First-principles data

* Al4InP2As3 (Cm, #8): r2SCAN calculated band gap 1.82 eV
* Ti2NbTe6 (C2/m): LDA calculated band gap 0.00 eV
* VNb3N4(11-20) slab (P3m1, #156), 7.8 Å film: r2SCAN calculated band gap 0.00 eV
* ZnHgMg2S4(11-20) slab (P3m1, #156), 8.0 Å film: HSE06 calculated band gap 3.06 eV